Calculated properties

bare, unpassivated (0001) surface of the α polymorph of Al₂O₃, I atom (bonded to Al of the surface) of reacted HI (split into I (on Al) and H (on O)), areal coverage of 0.73 per square nanometer; r2SCAN on r2SCAN+rVV10 geometries (remark: other products may be lower); Q_Bader of I (ground state): -0.78 e; QTAIM charge of I in the presence of the core hole, including the hole's charge: 0.07 e; extra electrons in the adsorbate's Bader volumes with the core hole relative to the ground state (overestimate of charge transfer): 0.15
SiH2Cl2 adsorbed on hydroxylated wurtzite ZnO(0001), with 5.6 bridging OH per nm², coverage 0.92 per nm², reacted: split into SiH2Cl (on O) and Cl (on Zn), 1 Si-Cl bond opened; RPBE-D3//r2SCAN+rVV10 (remark: not checked against measurements; the slab has an unscreened polarization field; other products may be lower); adsorption energy with surface reaction, referenced to the gas-phase molecule (exothermic negative): -3.05 eV